DFT results

| Crystal | Space group | Method | DOS near EF (about ±0.4 eV) [states/eV per atom] |
|---|---|---|---|
| monoclinic intermetallic Li2AlPt3Pd6 | C2/m | WC | 0.776 |